Simulation summary

Y3Al5O12 garnet, interstitial Co atom
functional: DD-RSH-CAM
remark: this charge state isn't settled
nearest-neighbor Co-O distance (charge state +5): 1.94 Å
nearest-neighbor Co-O distance (charge state +4): 1.76 Å
nearest-neighbor Co-O distance (charge state +3): 1.73 Å
nearest-neighbor Co-O distance (charge state +2): 1.87 Å
nearest-neighbor Co-O distance (charge state +1): 1.86 Å
nearest-neighbor Co-O distance (charge state 0): 1.90 Å

rutile GeO2, interstitial Co atom
functional: hybrid DFT (HSE06)
nearest-neighbor Co-O distance (charge state +3): 1.79 Å
nearest-neighbor Co-O distance (charge state +2): 1.80 Å
nearest-neighbor Co-O distance (charge state +1): 1.85 Å

LiNbO3-type LiTaO3, Co substituting for Ta
functional: DFT (r2SCAN)
nearest-neighbor Co-O distance (charge state +4): 1.67 Å
displacement of Co from the lattice site in charge state +4: 0.64 Å
nearest-neighbor Co-O distance (charge state +1): 1.76 Å
displacement of Co from the lattice site in charge state +1: 0.01 Å
nearest-neighbor Co-O distance (charge state 0): 1.80 Å
displacement of Co from the lattice site in charge state 0: 0.02 Å